HSE06 on r2SCAN+rVV10 geometries gives a CuInP2S6-type monolayer of CuGaP2S6 in its polar form (upward-polarized state, vertical D/ε0 field applied, sign positive up, ionic positions fixed) (remark: not checked against measurements) an out-of-plane electronic polarizability per area over ε0 (slope of the potential step against the field) of 4.99 Å.